compound & system & theory & remark & soft phonon frequency for polarization along a [1/cm] & soft-mode wavenumber along b [1/cm] & soft-mode frequency along the c axis [1/cm] & proportion of the ionic dielectric response along a arising from the soft phonon & ratio of the soft-mode dielectric strength to the ionic permittivity along b & soft-mode fraction of the ionic dielectric constant along c \\
\hline
(111) rs-MgO/rs-ZnO SL & 2 and 1 cation planes in turn, stress-free, space group P-3m1, pseudocubic axes a ≤ b ≤ c & PBEsol & the same calculation in r2SCAN+rVV10 missed its lab check & 138 & 138 & 138 & 0.19 & 0.19 & 0.19 \\
TiO$_2$ (anatase, 16 f.u.) with Ti partially replaced by 1 Zn and 2 Ta & lowest arrangement found, stress-free, space group P-4m2, the ideal anatase cell's axes a ≤ b & PBEsol & the same calculation in r2SCAN+rVV10 missed its lab check & 93 & 93 & 315 & 0.12 & 0.12 & 0.37 \\
rutile-type TiO$_2$ with 2 Y and 1 Mo substituted on the Ti sublattice per 16-formula-unit cell & lowest arrangement found, stress-free, space group P1, the ideal rutile cell's axes a ≤ b & PBEsol & the same calculation in r2SCAN+rVV10 missed its lab check; the rutile cell is partly reconstructed; the rutile cell can't hold a distortion that may lower it; the cell is polar, so this may be a frozen ferroelectric's response; undoped rutile TiO2 comes out much too soft & 71 & 79 & 58 & 0.14 & 0.12 & 0.22 \\
rutile-type TiO$_2$ with 1 Gd and 1 Ta substituted on the Ti sublattice per 16-formula-unit cell & lowest arrangement found, stress-free, space group Cm, the ideal rutile cell's axes a ≤ b & PBEsol & the same calculation in r2SCAN+rVV10 missed its lab check; the rutile cell can't hold a distortion that may lower it; functionals disagree on how polar it is; the cell is polar, so this may be a frozen ferroelectric's response; undoped rutile TiO2 comes out much too soft & 39 & 39 & 64 & 0.11 & 0.11 & 0.28 \\
Sr$_5$Ti$_4$O$_{13}$ in the Ruddlesden-Popper structure with 1 substitutional Ba on the Sr sublattice per 2-formula-unit cell & stress-free, space group Amm2, the ideal Ruddlesden-Popper cell's axes a ≤ b & r2SCAN+rVV10 & this method missed its lab check; functionals disagree on whether it's polar; its symmetry isn't settled & 6 & 6 & 174 & 0.92 & 0.92 & 0.24 \\
16-formula-unit anatase TiO$_2$ cell containing 1 substitutional Dy_Ti and 1 interstitial H_i & lowest arrangement found, stress-free, space group P1, the ideal anatase cell's axes a ≤ b & LDA & the same calculation in r2SCAN+rVV10 missed its lab check; functionals disagree on whether it's polar; the cell is polar, so this may be a frozen ferroelectric's response & 249 & 249 & 331 & 0.22 & 0.20 & 0.14 \\